Within BEEF-vdW on rescaled rev-vdW-DF2 geometries, Ir in place of one Ti atom 4.0 Å below the Al-terminated Al3Ti(110) surface (remark: the same calculation in rev-vdW-DF2 missed its lab check on pure metals) is found to have a reaction energy ΔE for host + Ir(s) → Ir-substituted host + Ti(s) of -0.34 eV.